| compound | space group | system | functional | remark | result |
|---|---|---|---|---|---|
| cubic CsTaO3 | Pm-3m | - | CHGNet 0.3.0 (machine-learned potential) | - | atomic volume 14.2 Å³ per atom |
| orthorhombic FeCo10Ni | Pmm2 | at 10 GPa | DFT-HSE06 | - | magnetic moment per atom 1.86 μB/atom |
| orthorhombic YZnGa | Imm2 | -3% uniaxial strain along [001] | DFT-PBEsol | - | atomic volume 19.0 Å³ per atom |
| orthorhombic C2H6O2S | Cmcm | - | LAK | - | calculated bandgap 6.87 eV |
| MnFe2Ni | P4/mmm | -1.6% biaxial strain in the (001) plane | DFT-PBEsol | doubtful | atomic volume 10.3 Å³ per atom |
| monoclinic WV2SnS8 | P2/m | - | DFT (LDA) | - | magnetic moment per atom 0.14 μB/atom |
| orthorhombic CdCu2ZnO4 | Cmmm | - | DFT-HSE06 | - | calculated bandgap 0.00 eV |
| hexagonal InGaS3 | P61 | -1% biaxial strain in the (0001) plane | DFT-PBEsol | - | m_e* 0.21 m₀ |
| orthorhombic ordered WSi1.5Ge0.5 | Amm2 | +1.2% uniaxial strain along [100] | DFT-r2SCAN | - | density of states within about 0.2 eV of the Fermi energy 0.084 states/eV per atom; strain-induced change in total energy 2.680 meV atom⁻¹; stress along the uniaxial loading direction (positive for tension) 5.214 GPa |
| monoclinic ordered PtSn0.5Si0.5 | P21/m | - | DFT-PBEsol | - | crystal density 12.56 g/cc; mean nearest-neighbor separation 2.525 Å; lattice parameter a 5.386 Å; lattice constant b 3.870 Å; unit cell dimension c 6.812 Å; conventional unit cell angle β 90.06 ° |
| Y2C3N6 | C2/m | +2.4% biaxial strain in the (001) plane, other dimensions held | vdW-DF3-opt1 | - | calculated minimum direct energy gap 2.557 eV |
| rhombohedral Ge3Bi2Se6 | R3m | at 1.5 GPa | r2SCAN+rVV10 | - | atomic volume 24.6 Å³ per atom |